Compound; Space group; experimental value; Method; Result
Sc3Co8Cu intermetallic; R3m; -; r2SCAN + spin-orbit coupling; "magnetocrystalline anisotropy K 0.99 MJ/m³; E_MAE 0.12 meV per magnetic atom; magnetocrystalline anisotropy field μ₀H_A 3.2 T; magnetic hardness parameter 1.43; theoretical maximum energy product 121 kJ/m³"
MnNi3 intermetallic; Cmmm; MnNi3 (L1_2, Pm-3m): magnetic anisotropy constant = 0.03 MJ/m³; r2SCAN + spin-orbit coupling; "magnetocrystalline anisotropy K 0.14 MJ/m³; E_MAE 0.0099 meV per magnetic atom; magnetocrystalline anisotropy field μ₀H_A 0.24 T; magnetic hardness parameter 0.28; theoretical maximum energy product 237 kJ/m³"
Hf2Fe3Ir intermetallic; P63/mmc; -; r2SCAN + spin-orbit coupling; "magnetocrystalline anisotropy K 2.60 MJ/m³; E_MAE 0.48 meV per magnetic atom"
Ta4MnFe3 intermetallic; P4/mmm; -; r2SCAN + spin-orbit coupling; "magnetocrystalline anisotropy K 1.60 MJ/m³; E_MAE 0.38 meV per magnetic atom; magnetocrystalline anisotropy field μ₀H_A 14 T; magnetic hardness parameter 4.86; theoretical maximum energy product 17 kJ/m³"
LaNi4Cu intermetallic; P-6m2; -; r2SCAN + spin-orbit coupling; "magnetocrystalline anisotropy K -0.21 MJ/m³; E_MAE -0.029 meV per magnetic atom"
Y2Fe3Ni intermetallic; R-3m; -; r2SCAN + spin-orbit coupling; "magnetocrystalline anisotropy K 0.11 MJ/m³; E_MAE 0.017 meV per magnetic atom; magnetocrystalline anisotropy field μ₀H_A 0.38 T; magnetic hardness parameter 0.50; theoretical maximum energy product 111 kJ/m³"
Sc4Co3Au intermetallic; P4/mmm; -; r2SCAN + spin-orbit coupling; "magnetocrystalline anisotropy K 0.48 MJ/m³; E_MAE 0.13 meV per magnetic atom"
La2CoPt intermetallic; Amm2; -; r2SCAN + spin-orbit coupling; "magnetocrystalline anisotropy K 0.30 MJ/m³; E_MAE 0.18 meV per magnetic atom"
Sc3Zr3FeSb2; P-62m; -; r2SCAN + spin-orbit coupling; "magnetocrystalline anisotropy K -0.34 MJ/m³; E_MAE -0.43 meV per magnetic atom"
Sc3MgCo8 intermetallic; R3m; -; r2SCAN + spin-orbit coupling; "magnetocrystalline anisotropy K 0.051 MJ/m³; E_MAE 0.0065 meV per magnetic atom"
Zr6MnGa2 intermetallic; P-62m; -; r2SCAN + spin-orbit coupling; "magnetocrystalline anisotropy K 0.075 MJ/m³; E_MAE 0.085 meV per magnetic atom"
Mn5Pd6Ge (manganese palladium germanide); C2/m; -; r2SCAN + spin-orbit coupling; "magnetocrystalline anisotropy K 0.069 MJ/m³; E_MAE 0.015 meV per magnetic atom; magnetocrystalline anisotropy field μ₀H_A 0.62 T; magnetic hardness parameter 1.05; theoretical maximum energy product 15 kJ/m³"
Fe5Ga3 intermetallic; Cmmm; -; r2SCAN + spin-orbit coupling; "magnetocrystalline anisotropy K 0.057 MJ/m³; E_MAE 0.0073 meV per magnetic atom; magnetocrystalline anisotropy field μ₀H_A 0.097 T; magnetic hardness parameter 0.18; theoretical maximum energy product 108 kJ/m³"
TiNi12Al3 intermetallic; P4/mmm; -; r2SCAN + spin-orbit coupling; "magnetocrystalline anisotropy K -0.071 MJ/m³; E_MAE -0.0071 meV per magnetic atom"
Ag2ZnMnO4 (silver zinc manganese oxide); P2/m; -; r2SCAN + spin-orbit coupling; "magnetocrystalline anisotropy K 0.049 MJ/m³; E_MAE 0.029 meV per magnetic atom"
Ba4MnP4 (barium manganese phosphide); P42/nmc; -; r2SCAN + spin-orbit coupling; "magnetocrystalline anisotropy K 0.026 MJ/m³; E_MAE 0.045 meV per magnetic atom"